First-principles data

An O vacancy (charge +1; the missing O was bonded to 1 In and 3 Zn; nearest metals Zn at 2.0 Å, In at 2.1 Å, Zn at 2.2 Å, Zn at 2.5 Å and Zn at 3.4 Å) in InGaZnO4 in the amorphous state was studied in LAK on r2SCAN geometries (remark: not checked against measurements; a learned potential made the glass; it may ionize in a larger cell; this form is never the stable one in HSE06), where its standard deviation of the whole ESR pattern from In, Ga and H hyperfine splittings equals 292.1 mT, its standard deviation of the whole ESR pattern from In, Ga and H hyperfine splittings (without the nucleus that adds most) equals 19.6 mT and its participation ratio of the spin (as a share of a cell of about 170 atoms) equals 0.057.
[Al(H2O)6]³⁺(aq) + C4H4O4²⁻(aq) ⇌ [Al(C4H4O4)(H2O)5]⁺(aq) + H2O (ligand, in any protonation state: succinate) was studied in r2SCAN-D4/SMD//B3LYP-D4 with 12 explicit outer waters (remark: the same calculation in ωB97M-V/SMD missed its lab check; the method's mean absolute error on like measurements is 1.9 log units), where its log10 of the binding constant at 25 °C equals 5.9.